Task: estimate the CCSD(T)//ωB97X-D3(BJ) result for the gas-phase dissociative ionization e⁻ + TeMe(NHMe) → TeMe⁺ + NHMe + 2 e⁻ (remark: not checked against measurements).
Answer: thermochemical onset at 0 K 10.30 eV

Q: What does CCSD(T)//ωB97X-D3(BJ) give for the gas-phase dissociative electron attachment e⁻ + α-terpinene → C7H9⁻ (SMILES CC1=CC=[C]CC1) + iPr (parent molecule: 1-isopropyl-4-methyl-1,3-cyclohexadiene) (remark: not checked against measurements)?
A: The thermochemical onset at 0 K is 3.34 eV.

Q: What does ωB97M-V//ωB97X-D3(BJ) give for the gas-phase electron-impact dissociative ionization MoCl5(NH2) + e⁻ → Cl⁺ + MoCl4(NH2) + 2e⁻ (remark: not checked against measurements)?
A: The thermochemical onset at 0 K is 13.86 eV.

Task: estimate the PBE0-D3(BJ)//ωB97X-D3(BJ) result for F atom elimination from AlH2F upon gas-phase electron capture to leave the AlH2⁻ anion (remark: not checked against measurements).
Answer: thermochemical onset at 0 K 5.53 eV

Task: estimate the ωB97M-V//ωB97X-D3(BJ) result for the gas-phase dissociative electron attachment e⁻ + EtNH2 → NH2CH2CH2 + H⁻ (parent molecule: ethylamine) (remark: not checked against measurements).
Answer: thermochemical onset at 0 K 3.54 eV

Q: What does B2GP-PLYP-D3(BJ)//ωB97X-D3(BJ) give for the gas-phase ion-pair formation e⁻ + BMe2Cl → BMeCl⁺ + CH3⁻ + e⁻ (remark: not checked against measurements)?
A: The thermochemical onset at 0 K is 11.07 eV.

Task: estimate the PBE0-D3(BJ)//ωB97X-D3(BJ) result for H atom elimination from TaH2 upon gas-phase electron capture to leave the TaH⁻ anion (remark: not checked against measurements; a ground state's spin is unsure).
Answer: thermochemical onset at 0 K 2.07 eV

Q: What does B2GP-PLYP-D3(BJ)//ωB97X-D3(BJ) give for the gas-phase dissociative ionization e⁻ + BMe(OMe) → B(OMe) + CH3⁺ + 2 e⁻ (remark: not checked against measurements)?
A: The thermochemical onset at 0 K is 12.17 eV.

Q: What does r2SCAN-D4//ωB97X-D3(BJ) give for the electron-induced cleavage of a free RuCl2(CO)3 molecule into neutral RuCl2(CO)2, the CO⁺ fragment ion and 2 outgoing electrons (remark: not checked against measurements)?
A: The thermochemical onset at 0 K is 15.31 eV.

Q: What does PBE0-D3(BJ)//ωB97X-D3(BJ) give for the polar dissociation of an isolated ReO2F3 molecule to ReOF3⁺ and O⁻ by electron impact (remark: not checked against measurements)?
A: The thermochemical onset at 0 K is 13.86 eV.

Q: What does B2GP-PLYP-D3(BJ)//ωB97X-D3(BJ) give for the gas-phase ion-pair formation e⁻ + Me2CO → CH3C(O)CH2⁺ (rearranged) + H⁻ + e⁻ (parent molecule: acetone) (remark: not checked against measurements)?
A: The thermochemical onset at 0 K is 10.21 eV.

Q: What does r2SCAN-D4//ωB97X-D3(BJ) give for the gas-phase dissociative electron attachment e⁻ + Ru(iPrCp) → Ru + iPrCp⁻ (remark: not checked against measurements; an atom's spin-orbit lowering may be too small)?
A: The thermochemical onset at 0 K is 1.49 eV.

Q: What does ωB97M-V//ωB97X-D3(BJ) give for dissociative electron attachment to gas-phase MnOCl yielding O⁻ and MnCl (remark: not checked against measurements; spin-contaminated)?
A: The thermochemical onset at 0 K is 2.57 eV.

Task: estimate the r2SCAN-D4//ωB97X-D3(BJ) result for the gas-phase dissociative ionization e⁻ + Rh(thd)(CO)2 → Rh(thd)(CO) + CO⁺ + 2 e⁻ (thd: 2,2,6,6-tetramethyl-3,5-heptanedionato) (remark: not checked against measurements).
Answer: thermochemical onset at 0 K 16.30 eV

Q: What does r2SCAN-D4//ωB97X-D3(BJ) give for the gas-phase dissociative electron attachment e⁻ + InMe2(OPh) → InMe(OPh) + CH3⁻ (remark: not checked against measurements)?
A: The thermochemical onset at 0 K is 2.51 eV.

Q: What does CCSD(T)//ωB97X-D3(BJ) give for the gas-phase dissociative ionization e⁻ + PtCl(CO)2 → Pt(CO)2 + Cl⁺ + 2 e⁻ (remark: not checked against measurements)?
A: The thermochemical onset at 0 K is 14.85 eV.

Q: What does B2GP-PLYP-D3(BJ)//ωB97X-D3(BJ) give for the polar dissociation of an isolated YCl2I molecule to YCl2⁺ and I⁻ by electron impact (remark: not checked against measurements)?
A: The thermochemical onset at 0 K is 7.59 eV.

Q: What does CCSD(T)//ωB97X-D3(BJ) give for the gas-phase dissociative electron attachment e⁻ + InEt2 → InEt + C2H5⁻ (remark: not checked against measurements)?
A: The thermochemical onset at 0 K is 1.11 eV.

Task: estimate the B2GP-PLYP-D3(BJ)//ωB97X-D3(BJ) result for the polar dissociation of an isolated MnOBr2 molecule to MnBr2⁺ and O⁻ by electron impact (remark: not checked against measurements; spin-contaminated).
Answer: thermochemical onset at 0 K 10.57 eV

Q: What does PBE0-D3(BJ)//ωB97X-D3(BJ) give for the gas-phase dissociative ionization e⁻ + GaMe(AsH3) → Ga(AsH3)⁺ + CH3 + 2 e⁻ (remark: not checked against measurements)?
A: The thermochemical onset at 0 K is 7.93 eV.

Q: What does B2GP-PLYP-D3(BJ)//ωB97X-D3(BJ) give for the gas-phase dissociative ionization e⁻ + Se(iPr) → Se + iPr⁺ + 2 e⁻ (remark: not checked against measurements)?
A: The thermochemical onset at 0 K is 9.83 eV.

Q: What does ωB97M-V//ωB97X-D3(BJ) give for the gas-phase dissociative ionization e⁻ + CHF=CF → C2HF⁺ + F + 2 e⁻ (parent molecule: 1,2-difluorovinyl radical) (remark: not checked against measurements)?
A: The thermochemical onset at 0 K is 13.35 eV.

Q: What does B2GP-PLYP-D3(BJ)//ωB97X-D3(BJ) give for the gas-phase dissociative electron attachment e⁻ + AgCl(PMe3) → Ag(PMe3)⁻ (as loosely held pieces) + Cl (remark: not checked against measurements)?
A: The thermochemical onset at 0 K is 3.66 eV.

Task: estimate the PBE0-D3(BJ)//ωB97X-D3(BJ) result for the gas-phase ion-pair formation e⁻ + HiPr-fmd → (CH3)2CHNCHNH⁻ + iPr⁺ + e⁻ (parent molecule: N,N'-diisopropylformamidine) (remark: not checked against measurements).
Answer: thermochemical onset at 0 K 8.87 eV

Task: estimate the PBE0-D3(BJ)//ωB97X-D3(BJ) result for the gas-phase dissociative ionization e⁻ + Ru(PhEt)(C4H6) → Ru(PhEt)⁺ + 1,3-C4H6 + 2 e⁻ (PhEt: ethylbenzene, ligand: butadiene) (remark: not checked against measurements).
Answer: thermochemical onset at 0 K 9.61 eV

Task: estimate the B2GP-PLYP-D3(BJ)//ωB97X-D3(BJ) result for the gas-phase electron-impact dissociative ionization TeI3 + e⁻ → I⁺ + TeI2 + 2e⁻ (remark: not checked against measurements).
Answer: thermochemical onset at 0 K 10.92 eV

Task: estimate the B2GP-PLYP-D3(BJ)//ωB97X-D3(BJ) result for Cl atom elimination from CCl2I2 upon gas-phase electron capture to leave the CClI2⁻ anion (remark: not checked against measurements).
Answer: thermochemical onset at 0 K 0.53 eV

Task: estimate the B2GP-PLYP-D3(BJ)//ωB97X-D3(BJ) result for the gas-phase ion-pair formation e⁻ + dmp → CH2NMe2⁻ + C2H4⁺ + e⁻ (parent molecule: 3-dimethylaminopropyl radical) (remark: not checked against measurements).
Answer: thermochemical onset at 0 K 11.22 eV

Q: What does r2SCAN-D4//ωB97X-D3(BJ) give for the gas-phase dissociative ionization e⁻ + Te(NH2)(NEtMe) → Te(NH2)⁺ + NEtMe + 2 e⁻ (remark: not checked against measurements; a ground state's spin is unsure)?
A: The thermochemical onset at 0 K is 9.67 eV.

Q: What does PBE0-D3(BJ)//ωB97X-D3(BJ) give for the gas-phase ion-pair formation e⁻ + SnMe3Br → SnMe3⁺ + Br⁻ + e⁻ (remark: not checked against measurements)?
A: The thermochemical onset at 0 K is 6.73 eV.

Q: What does CCSD(T)//ωB97X-D3(BJ) give for O atom elimination from RhOI2 upon gas-phase electron capture to leave the RhI2⁻ anion (remark: not checked against measurements; some of this molecule's thresholds have a large triples correction)?
A: The thermochemical onset at 0 K is 0.33 eV.

Task: estimate the B2GP-PLYP-D3(BJ)//ωB97X-D3(BJ) result for the gas-phase dissociative ionization e⁻ + PF2 → PF + F⁺ + 2 e⁻ (remark: not checked against measurements).
Answer: thermochemical onset at 0 K 22.42 eV